Computed values

Sc2HfAu3 [P21/m] by Meep, on r2SCAN -> dense L/S contrast of the mask 97.2 %, mask-induced best-focus difference between two pitches 5.7 nm
RuRhIn<sub>2</sub> [Fm-3m] by Meep, on r2SCAN+rVV10 -> dense L/S contrast of the mask 99.0 %, mask-induced best-focus difference between two pitches 6.9 nm